DFT results

AuCN [No. 183]; mTASK; calculated band gap: 2.86 eV
beryllium indium aluminum selenide BeInAlSe₄ [No. 82]; mTASK; calculated band gap: 3.00 eV
GeS2 [P42/nmc]; M11-L; calculated band gap: 0.99 eV [observed: GeS2 (phase not stated): band gap = 3.4 eV]
intermetallic CoAuCu [No. 156]; HISS; calculated band gap: 0.00 eV
rhombohedral perovskite LaAlO₃, -0.8% uniaxial strain along [0001]; MS1; calculated band gap: 4.56 eV [observed: unstrained LaAlO3 (perovskite, R-3c): band gap = 5.6 eV]
manganese platinum arsenide Mn₃PtAs [No. 115]; LDA+SOC; calculated band gap: 0.00 eV
PoSe₂ [No. 12]; r2SCAN+D3(BJ); calculated band gap: 0.76 eV
scandium lanthanum bismuth oxide Sc₂LaBiO₆ [No. 9]; MGGAC; calculated band gap: 3.94 eV
InGa3NAs3 [Pm]; HSE06; calculated band gap: 0.00 eV
In₂Ga₂AsP₂Sb [No. 3]; sX-LDA; calculated band gap: 0.37 eV
SrRuIrSe6 [P312]; HSE06; calculated band gap: 0.00 eV
RbCrS2 [R3m]; PBEsol+DMFT; calculated band gap: 1.67 eV
Tl₂O₂ClBr [No. 25]; HSE06+D3(BJ); calculated band gap: 1.69 eV
gold indium selenide AuInSe₂ [No. 166]; HSE06; calculated band gap: 0.79 eV
HfPt2Cu [P4/mmm]; HSE06; calculated band gap: 0.00 eV
InGaAl2P3As [Cm]; PBEsol; calculated band gap: 1.33 eV